Computed values

Q: What does r²SCAN give for O-deficient site (V_O) with added F close to the a-La$_2$O$_3$/a-SiO$_2$ interface (1.8 Å into the amorphous La2O3 from interface 1) (remark: one site in one model; shallow levels aren't counted; includes a wider rearrangement of the stack)?
A: The q(E$_F$ = E$_{VBM}$), a-La$_2$O$_3$ is 3 e and the stable charge state at the CBM of amorphous La$_2$O$_3$ is -1 e.